Relaxed structures from a DFT study of Al(N(CH3)2)3 adsorbed on Al-terminated RuAl(100) precovered with 1.9 (EtCp) per nm²

They can include metastable forms and reference structures, such as a clean host or a free molecule. Learned potentials proposed many of the starting structures, and made any amorphous part.

A slab (Al73C27H45N3Ru54), relaxed in rev-vdW-DF2 with the first 72 atoms held:
202
Lattice="12.6974 0 0 0 12.6974 0 0 0 35" pbc="T T F"
Al 0 0 6
Al 4.233 0 6
Al 8.465 0 6
Al 2.116 2.116 6
Al 6.349 2.116 6
Al 10.581 2.116 6
Al 0 4.233 6
Al 4.233 4.233 6
Al 8.465 4.233 6
Al 2.116 6.349 6
Al 6.349 6.349 6
Al 10.581 6.349 6
Al 0 8.465 6
Al 4.233 8.465 6
Al 8.465 8.465 6
Al 2.116 10.581 6
Al 6.349 10.581 6
Al 10.581 10.581 6
Ru 2.116 0 7.496
Ru 6.349 0 7.496
Ru 10.581 0 7.496
Ru 0 2.116 7.496
Ru 4.233 2.116 7.496
Ru 8.465 2.116 7.496
Ru 2.116 4.233 7.496
Ru 6.349 4.233 7.496
Ru 10.581 4.233 7.496
Ru 0 6.349 7.496
Ru 4.233 6.349 7.496
Ru 8.465 6.349 7.496
Ru 2.116 8.465 7.496
Ru 6.349 8.465 7.496
Ru 10.581 8.465 7.496
Ru 0 10.581 7.496
Ru 4.233 10.581 7.496
Ru 8.465 10.581 7.496
Al 0 0 8.993
Al 4.233 0 8.993
Al 8.465 0 8.993
Al 2.116 2.116 8.993
Al 6.349 2.116 8.993
Al 10.581 2.116 8.993
Al 0 4.233 8.993
Al 4.233 4.233 8.993
Al 8.465 4.233 8.993
Al 2.116 6.349 8.993
Al 6.349 6.349 8.993
Al 10.581 6.349 8.993
Al 0 8.465 8.993
Al 4.233 8.465 8.993
Al 8.465 8.465 8.993
Al 2.116 10.581 8.993
Al 6.349 10.581 8.993
Al 10.581 10.581 8.993
Ru 2.116 0 10.489
Ru 6.349 0 10.489
Ru 10.581 0 10.489
Ru 0 2.116 10.489
Ru 4.233 2.116 10.489
Ru 8.465 2.116 10.489
Ru 2.116 4.233 10.489
Ru 6.349 4.233 10.489
Ru 10.581 4.233 10.489
Ru 0 6.349 10.489
Ru 4.233 6.349 10.489
Ru 8.465 6.349 10.489
Ru 2.116 8.465 10.489
Ru 6.349 8.465 10.489
Ru 10.581 8.465 10.489
Ru 0 10.581 10.489
Ru 4.233 10.581 10.489
Ru 8.465 10.581 10.489
Al 4.235 0.003 11.978
Al 8.461 0.017 11.963
Al 2.136 2.114 11.966
Al 6.339 2.118 11.974
Al 10.555 2.121 11.957
Al 4.234 4.213 11.968
Al 8.472 4.228 11.974
Al -0.001 4.26 11.967
Al 2.088 6.347 11.965
Al 6.368 6.345 11.963
Al 10.579 6.348 11.979
Al 8.471 8.438 11.957
Al 0.002 8.466 11.981
Al 4.228 8.493 11.963
Al 2.118 10.576 11.98
Al 6.328 10.585 11.967
Al 10.61 10.577 11.963
Al 0.003 12.676 11.969
Ru 12.693 2.125 13.4
Ru 4.23 6.358 13.397
Ru 8.475 10.575 13.396
Ru 2.103 0.026 13.51
Ru 2.121 4.22 13.507
Ru 10.605 4.206 13.536
Ru 6.33 4.254 13.509
Ru 2.146 8.439 13.535
Ru 6.351 8.462 13.488
Ru 10.558 8.492 13.531
Ru 6.372 12.681 13.514
Ru 10.575 12.695 13.492
Ru 8.478 2.076 13.552
Ru 4.19 2.156 13.575
Ru 0.019 6.318 13.566
Ru 8.43 6.366 13.556
Ru 4.271 10.555 13.569
Ru 12.672 10.615 13.569
Al 8.453 4.222 14.748
Al 4.237 0.005 14.762
Al 6.337 2.119 14.759
Al 10.572 6.35 14.752
Al 0.005 8.468 14.751
Al 2.123 10.593 14.754
Al 10.627 2.076 14.871
Al 2.173 6.305 14.894
Al 8.429 8.514 14.881
Al 12.687 0.072 14.956
Al 2.043 2.129 15.012
Al 0.036 4.168 14.978
Al 4.232 4.316 14.976
Al 6.289 6.365 14.993
Al 4.283 8.409 14.951
Al 6.429 10.569 14.964
Al 10.525 10.624 14.953
Al 8.478 12.624 14.996
C 1.085 2.118 16.847
C 5.378 6.381 16.84
C 8.479 11.687 16.843
C 0.079 0.92 16.862
C 0.178 3.378 16.948
C 4.332 5.212 16.856
C 7.312 10.639 16.854
C 4.519 7.664 16.956
C 9.764 10.83 16.957
C 3.025 5.881 17.142
C 7.981 9.332 17.145
C 11.46 1.529 17.195
H 10.311 4.637 17.151
H 11.159 8.343 17.179
C 11.542 2.903 17.332
C 3.179 7.251 17.321
H 2.097 9.104 17.276
C 9.351 9.486 17.318
H 8.709 2.636 17.405
H 10.582 0.943 17.484
H 2.137 5.341 17.482
H 7.444 8.43 17.457
H 4.944 8.519 17.503
H 10.61 11.253 17.518
H 0.361 0.111 17.56
H 0.553 4.191 17.588
H 4.571 4.424 17.593
H 6.522 10.879 17.588
H 1.782 2.061 17.702
H 6.084 6.293 17.687
H 8.388 12.387 17.694
H 9.774 7.448 17.833
H 1.131 7.702 17.774
C 10.278 8.432 17.845
C 10.487 3.819 17.879
C 2.128 8.169 17.869
C 9.159 3.167 18.261
H 8.436 3.923 18.604
H 10.925 4.321 18.763
H 9.291 2.434 19.07
C 2.397 8.524 19.34
C 10.766 8.75 19.267
H 11.334 9.692 19.289
H 3.367 9.03 19.452
H 11.422 7.949 19.639
H 1.614 9.194 19.726
H 2.415 7.618 19.963
H 9.918 8.852 19.959
H 6.889 5.664 21.232
H 7.571 8.443 21.219
H 8.23 4.488 21.342
H 6.541 3.922 21.365
C 7.213 4.731 21.716
H 8.628 7.256 22.034
C 8.022 8.16 22.194
H 8.712 8.98 22.479
H 5.718 9.48 22.541
N 7.186 4.857 23.163
N 7.012 7.935 23.211
H 8.603 3.318 23.537
C 6.221 9.126 23.464
H 6.903 2.785 23.557
C 7.577 3.625 23.823
H 6.845 9.964 23.834
Al 6.747 6.363 24.024
H 5.441 8.928 24.213
H 7.557 3.741 24.916
H 5.161 4.395 25.396
N 6.035 6.299 25.662
C 5.26 5.178 26.162
H 6.762 8.19 26.253
H 4.238 5.49 26.456
C 6.148 7.364 26.64
H 5.156 7.778 26.917
H 5.727 4.72 27.058
H 6.62 7.006 27.577

A slab (Al72C21H27Ru54), relaxed in rev-vdW-DF2 with the first 72 atoms held:
174
Lattice="12.6974 0 0 0 12.6974 0 0 0 30" pbc="T T F"
Al 0 0 6
Al 4.233 0 6
Al 8.465 0 6
Al 2.116 2.116 6
Al 6.349 2.116 6
Al 10.581 2.116 6
Al 0 4.233 6
Al 4.233 4.233 6
Al 8.465 4.233 6
Al 2.116 6.349 6
Al 6.349 6.349 6
Al 10.581 6.349 6
Al 0 8.465 6
Al 4.233 8.465 6
Al 8.465 8.465 6
Al 2.116 10.581 6
Al 6.349 10.581 6
Al 10.581 10.581 6
Ru 2.116 0 7.496
Ru 6.349 0 7.496
Ru 10.581 0 7.496
Ru 0 2.116 7.496
Ru 4.233 2.116 7.496
Ru 8.465 2.116 7.496
Ru 2.116 4.233 7.496
Ru 6.349 4.233 7.496
Ru 10.581 4.233 7.496
Ru 0 6.349 7.496
Ru 4.233 6.349 7.496
Ru 8.465 6.349 7.496
Ru 2.116 8.465 7.496
Ru 6.349 8.465 7.496
Ru 10.581 8.465 7.496
Ru 0 10.581 7.496
Ru 4.233 10.581 7.496
Ru 8.465 10.581 7.496
Al 0 0 8.993
Al 4.233 0 8.993
Al 8.465 0 8.993
Al 2.116 2.116 8.993
Al 6.349 2.116 8.993
Al 10.581 2.116 8.993
Al 0 4.233 8.993
Al 4.233 4.233 8.993
Al 8.465 4.233 8.993
Al 2.116 6.349 8.993
Al 6.349 6.349 8.993
Al 10.581 6.349 8.993
Al 0 8.465 8.993
Al 4.233 8.465 8.993
Al 8.465 8.465 8.993
Al 2.116 10.581 8.993
Al 6.349 10.581 8.993
Al 10.581 10.581 8.993
Ru 2.116 0 10.489
Ru 6.349 0 10.489
Ru 10.581 0 10.489
Ru 0 2.116 10.489
Ru 4.233 2.116 10.489
Ru 8.465 2.116 10.489
Ru 2.116 4.233 10.489
Ru 6.349 4.233 10.489
Ru 10.581 4.233 10.489
Ru 0 6.349 10.489
Ru 4.233 6.349 10.489
Ru 8.465 6.349 10.489
Ru 2.116 8.465 10.489
Ru 6.349 8.465 10.489
Ru 10.581 8.465 10.489
Ru 0 10.581 10.489
Ru 4.233 10.581 10.489
Ru 8.465 10.581 10.489
Al 12.689 0.009 11.96
Al 2.117 2.118 11.963
Al 6.349 2.123 11.964
Al 10.584 2.098 11.965
Al 0.015 4.23 11.974
Al 4.236 4.222 11.972
Al 8.436 4.236 11.969
Al 6.362 6.342 11.962
Al 2.106 6.356 11.969
Al 10.588 6.371 11.968
Al 0.001 8.453 11.96
Al 4.229 8.478 11.959
Al 8.466 8.46 11.963
Al 2.136 10.573 11.965
Al 6.341 10.582 11.966
Al 10.575 10.587 11.966
Al 4.229 12.695 11.966
Al 8.47 12.692 11.963
Ru 10.575 4.234 13.406
Ru 4.235 2.141 13.548
Ru 8.493 2.134 13.506
Ru 12.669 2.105 13.515
Ru 2.089 4.256 13.521
Ru 0.021 6.326 13.544
Ru 4.218 6.338 13.471
Ru 2.12 8.469 13.531
Ru 6.345 8.464 13.515
Ru 10.581 8.454 13.534
Ru 0.024 10.601 13.469
Ru 2.097 12.673 13.508
Ru 6.349 12.695 13.516
Ru 10.594 0.029 13.551
Ru 6.364 4.235 13.563
Ru 8.484 6.318 13.55
Ru 4.204 10.571 13.592
Ru 8.47 10.582 13.553
Al 2.08 2.121 14.719
Al 0.006 8.476 14.745
Al 4.215 0.018 14.755
Al 8.48 0.034 14.771
Al 6.381 2.117 14.768
Al 6.324 6.348 14.769
Al 4.225 8.409 14.79
Al 8.465 8.439 14.769
Al 6.341 10.576 14.783
Al 10.636 10.589 14.76
Al 4.207 4.285 14.852
Al 10.619 6.295 14.872
Al 2.15 6.357 14.933
Al 2.054 10.572 14.937
Al 12.695 12.683 14.899
Al 10.594 2.179 14.999
Al 8.534 4.206 14.98
Al 12.634 4.202 14.958
C 10.61 3.1 16.839
C 9.34 3.998 16.942
C 11.813 4.115 16.867
C 2.495 6.191 17.142
H 3.298 0.223 17.233
H 1.99 1.425 17.198
C 11.18 5.425 17.194
H 2.521 3.945 17.292
C 3.083 4.879 17.286
C 9.808 5.331 17.326
H 7.973 6.432 17.305
C 1.605 10.691 17.299
C 1.321 12.091 17.349
C 12.611 12.254 17.297
H 1.445 6.385 17.382
C 3.56 7.124 17.426
C 0.345 10.001 17.414
C 12.02 10.944 17.398
H 12.09 0.499 17.487
H 5.044 2.943 17.544
H 11.741 6.318 17.494
H 3.44 8.205 17.509
H 0.224 8.919 17.508
H 10.951 10.739 17.49
H 8.528 3.591 17.567
H 12.597 3.84 17.597
H 6.393 4.082 17.572
C 4.454 5.007 17.559
C 4.74 6.413 17.632
H 2.577 10.269 17.569
C 2.308 0.468 17.664
H 10.662 2.415 17.707
H 9.392 7.394 17.757
C 8.918 6.403 17.879
H 5.715 6.847 17.862
C 5.383 3.902 17.978
C 2.46 0.687 19.177
H 3.194 1.481 19.382
C 8.606 6.163 19.365
C 5.455 3.768 19.506
H 8.15 5.174 19.516
H 1.499 0.978 19.627
H 7.91 6.924 19.747
H 2.8 12.463 19.672
H 6.153 2.969 19.8
H 4.465 3.536 19.924
H 5.795 4.707 19.966
H 9.526 6.204 19.966
